Computed values

crystal; case; method; remark; C_Q (e²qQ/h) of ¹¹⁵In [MHz]
amorphous indium-zinc oxide (5:1 In:Zn); "In atom (bonded to 5 O; to 4 O without the defect; 2.67 Å from the defect) at interstitial H (charge -1; as a hydroxyl; nearest metals Zn at 2.5 Å, In at 2.6 Å, In at 2.6 Å, In at 2.7 Å and In at 3.1 Å)"; HSE06 on r2SCAN geometries; "such values missed their lab check, which had only other elements; a learned potential made the glass; it may ionize in a larger cell; metals trap two of the electrons, and in HSE06 such forms are almost never as stable as charge +1; includes a lasting rearrangement of the glass"; -200